SnPtS3Te (P3m1) / r²SCAN+D3(BJ) / volume per atom: 22.9 Å³ per atom
ordered HfAs0.5P0.5 (R3m) / HSE12s / calculated band gap Eg: 0.00 eV
Ba2MgS2I2 (I4/mmm) / r²SCAN / unit-cell edge length a: 5.007 Å / c: 17.91 Å / mass per unit volume: 4.562 g/cm³ / mean nearest-neighbour distance: 2.913 Å
CdTa3B8 (P6/mmm) / PET-OMat-S (machine-learned potential) / lowest zone-center optical phonon frequency (negative if imaginary): -73.70 cm⁻¹
La2Al2SeS3 (Cm) / r²SCAN / volume per atom: 23.2 Å³ per atom
CaCuBN (P4/nmm) / GGA-PBEsol (remark: without LO-TO splitting) / ω_max(Γ): 1360 cm⁻¹
C2BrNO (P-1) / DD-RSH-CAM / calculated band gap Eg: 7.33 eV
CuRh3 (I4/mmm), on the lattice of IrRh3 / GGA-PBEsol / resistivity ρ at 300 K: 14.7 μΩ-cm